DFT results

CaMgAu (Pnma)
functional: r2SCAN meta-GGA
lowest principal plasma energy: 4.17 eV
solar absorptance of a flat surface: 29 %
LSPR quality factor −ε′/ε″ (λ = 350 nm): 1.41
optical reflectance for 350 nm light: 62 %
daylight transmittance at a film thickness of 10 nm: 29 %
reflectance difference between polarizations at 350 nm: 12 points

SrCd$_2$ (P6$_3$/mmc)
functional: r2SCAN meta-GGA
formation enthalpy: -0.4 eV per atom

Pb3O2(CO3) (P21/m)
functional: r2SCAN+rVV10
calculated E$_g$ (direct): 2.91 eV

CsBr$_2$Cl (Pnma)
functional: r2SCAN+rVV10 with independent particles and HSE06's gap
ion-clamped dielectric constant within the independent-particle approximation (IPA): 3.87
reciprocal dispersive power: 11.5
spread in the absorption edge across light polarizations: 0.28 eV
optical absorption coefficient α at 589 nm: 0.00 per μm

LuAl$_3$O$_6$ (R3)
functional: r2SCAN meta-GGA
crystallographic density D$_x$: 6.14 g cm⁻³
formation energy with respect to competing phases: 112 meV atom⁻¹
E$_{coh}$: 6.58 eV per atom

Tl2ICl (R-3m)
functional: r2SCAN+rVV10
magnetic moment per atom: 0.0 μB per atom

CuC4N3 (Ima2)
functional: r2SCAN meta-GGA
ε$_{inf}$: 3.90
lowest zone-centre optical mode frequency: 56 cm⁻¹
max. Gamma-point phonon frequency (incl. LO/TO splitting): 2291 cm⁻¹

Sr$_2$Pt (R$\bar{3}$m)
functional: DFT (PBEsol)
ρ(300 K): 21 μΩ·cm